Calculated properties

## tetragonal Mn4VTa5 [P4/mmm, no. 123]
r²SCAN results
shear modulus of elasticity: 114 GPa
E: 294 GPa
ν: 0.29
mass per unit volume: 13.5 g/cm3
bulk modulus: 229 GPa
universal anisotropy factor AU: 0.27

## Mn3NiAl4 [P4/mmm]
r²SCAN results
shear modulus of elasticity: 81.7 GPa
E: 194 GPa
ν: 0.19
mass per unit volume: 5.18 g/cm3
bulk modulus: 102 GPa
universal anisotropy factor AU: 1.6

## monoclinic Al3Cr4Zr2C3 [C2/c, no. 15]
r²SCAN results
shear modulus of elasticity: 130 GPa
E: 303 GPa
ν: 0.16
mass per unit volume: 5.51 g/cm3
bulk modulus: 150 GPa
universal anisotropy factor AU: 0.01

## tetragonal Zn2La3Sr [P4/mmm, no. 123]
r²SCAN results
shear modulus of elasticity: 17.0 GPa
E: 42.8 GPa
ν: 0.26
mass per unit volume: 5.30 g/cm3
bulk modulus: 29.0 GPa
universal anisotropy factor AU: 0.34

## tetragonal RhTi3P2 [P-4m2, no. 115]
r²SCAN results
shear modulus of elasticity: 82.1 GPa
E: 214 GPa
ν: 0.31
mass per unit volume: 5.95 g/cm3
bulk modulus: 183 GPa
universal anisotropy factor AU: 0.30

## tetragonal Zn2Pd9Hf [P4/mmm, no. 123]
r²SCAN results
shear modulus of elasticity: 51.5 GPa
E: 141 GPa
ν: 0.37
mass per unit volume: 11.7 g/cm3
bulk modulus: 174 GPa
universal anisotropy factor AU: 1.7

## orthorhombic RuMn2Hf3 [Cmmm, no. 65]
r²SCAN results
shear modulus of elasticity: 83.4 GPa
E: 210 GPa
ν: 0.26
mass per unit volume: 12.5 g/cm3
bulk modulus: 147 GPa
universal anisotropy factor AU: 0.17

## orthorhombic Ag3MgBa4 [Pmm2, no. 25]
r²SCAN results
shear modulus of elasticity: 8.4 GPa
E: 22.1 GPa
ν: 0.32
mass per unit volume: 4.84 g/cm3
bulk modulus: 19.6 GPa
universal anisotropy factor AU: 0.49